1. orthorhombic HfO2 (space group Pca21), La-on-Hf substitution paired with an Y-on-Hf substitution (La_Hf–Y_Hf): HSE (remark: the host may rearrange around La_Hf–Y_Hf(+2); the host may rearrange around La_Hf(+2); the host may rearrange around Y_Hf(+1)) E_bind for Fermi level at the host's own trapped hole's level (positive if bound) 0.59 eV